Simulation summary

Q: What does DD-RSH-CAM give for Zr on In's site in InAl3P4 (space group P-43m) (an ordered alloy) (remark: this method missed its lab check on levels)?
A: The emission width at 300 K (hole capture at charge 0) is 0.23 eV.

Task: estimate the DD-PBE0 on HSE06 geometries result for Nb on Zr's site next to Y on Zr's site in monoclinic ZrO2 (space group P21/c) (charge -1, spin 1/2, about C1 symmetry, nucleus: Y with 7 O at 2.18 to 2.37 Å, part of the defect, 3.33 Å from the atom with the most spin).
Answer: net spin on the atom (in its Voronoi cell) 0.000 electrons

Task: estimate the r2SCAN ΔSCF on r2SCAN+rVV10 geometries result for a Si atom (in Cl3Si; bonded to 3 Cl, and to N of the surface) of the adsorbed product of the step Si2Cl6 → SiCl3* + SiCl3* (SiCl3 = trichlorosilyl) on pristine AlN(10-10) (at a coverage of 1.08/nm²) (remark: not checked against measurements; the product may have lower forms).
Answer: core-level Si 2p3/2 binding-energy shift (relative to Si bonded to 3 Cl and Si in gaseous Si2Cl6) -0.83 eV, initial-state part of the Si 2p3/2 shift (relative to Si bonded to 3 Cl and Si in gaseous Si2Cl6) 0.19 eV and final-state (screening) part of the Si 2p3/2 shift (relative to Si bonded to 3 Cl and Si in gaseous Si2Cl6) -1.02 eV

Q: What does HSE06-D3(BJ)//r2SCAN+rVV10 give for the etch step (*Si)(*SiH)Si(OH)2 + H2O(g) + H2O(g) → (*Si)Si(OH)3 + *SiH2 + H2O(g) (H2O breaking the Si-Si chain bond, with a second H2O as the proton's relay; once the site has reacted with 1 H2O) on Si(110), with one H on each top Si atom (1.25 nm² cell) (remark: its k-points omit Γ, so the gap may be too wide)?
A: The lowest unoccupied level of the slab (after the step, with any gaseous product gone, relative to vacuum) is -2.77 eV.

Task: estimate the r2SCAN+rVV10 result for a 2-atom Pd cluster on the clean TiSi2 (C54) (001) surface (minimum-energy geometry found, adsorbate–surface reaction allowed) (remark: may include a change of the surface itself; it reacts with the surface, and a lower structure may well be missing; the thin slab distorts; the surface is metastable, as it has a lower form).
Answer: shortest Pd-Pd distance within the cluster 3.04 Å, shortest distance to a surface Si atom 2.29 Å, net Bader charge on the cluster -1.64 e, net Hirshfeld spin moment on the cluster 0.0 μB and adhesion energy against the free cluster frozen in this shape (positive if bound) 9.62 eV

Q: What does r2SCAN+rVV10 give for a lone Ru adatom at a square-microfaceted A step on Mg(0001) (remark: this method missed its lab check on metal adatoms; the adatom is metastable, as it's lower once it enters or rearranges the surface)?
A: The adsorption energy at the step's foot, from the free atom (negative if bound) is -4.512 eV.

Task: estimate the DD-PBE0 on HSE06 geometries result for Si_Hf-v_O in zircon-type hafnium silicate (charge -1, spin 1/2, about C1 symmetry, nucleus: Hf with 7 O at 2.06 to 2.32 Å, 3.92 Å from the atom with the most spin) (remark: the isotropic part lacks core polarization).
Answer: isotropic ¹⁷⁷Hf hyperfine coupling a 2.12 MHz and axial ¹⁷⁷Hf hyperfine coupling b (A∥ = a + 2b) 0.76 MHz

Q: What does HSE06 on r2SCAN geometries give for an O atom (bonded to 3 In; 2.42 Å from the defect) at an O vacancy (charge 0; the missing O was bonded to 4 In; nearest metals In at 1.8 Å, In at 2.0 Å, In at 2.4 Å, In at 2.7 Å and In at 3.6 Å) in amorphous indium gallium zinc oxide with an atomic ratio of In:Ga:Zn = 4:1:1 (remark: such values missed their lab check; a learned potential made the glass; it may ionize in a larger cell)?
A: The quadrupole coupling C_Q of ¹⁷O is 5.82 MHz.

Task: estimate the r2SCAN+rVV10 result for one H2 molecule in non-crystalline HfAl2O5 (guest stationary in the most stable position of one cell, its centre 1.88 Å from the nearest atom of the empty glass, nearest guest–host pair H–O at 2.10 Å) (remark: a learned potential made the glass; for the intact gas, which may also react with the glass).
Answer: Bader charge of the molecule -0.01 e, bond length in the molecule 0.751 Å, largest displacement of an atom of the glass 0.47 Å and strain energy of the glass 0.26 eV

Q: What does r2SCAN with semicore states give for an O atom (bonded to 4 In at 2.12 to 2.26 Å) in amorphous indium-gallium oxide (1:1 In:Ga) (sample 5, generated by quenching, no defect introduced) (remark: such values missed their lab check; a learned potential made the glass; the sign means little, as η is near 1)?
A: The quadrupole coupling C_Q of ¹⁷O is 2.66 MHz.

Q: What does RPBE give for Sn diffusion along the Σ11 (113)[1-10] symmetric tilt grain boundary in fcc Ir (remark: the same calculation in r2SCAN missed its lab check)?
A: The energy of the substitutional Sn above the most stable state of Sn there is 0.00 eV and the energy of the pair of substitutional Sn and a vacancy on Ir sites above the most stable state of Sn there is 0.46 eV.

Q: What does r2SCAN+rVV10 give for one Sr atom on a free-standing 1H-MoTe2 sheet with an isolated Mo vacancy (remark: not checked against measurements; leaving the opening costs more)?
A: The barrier to pass through the sheet from its deepest site is 2.33 eV.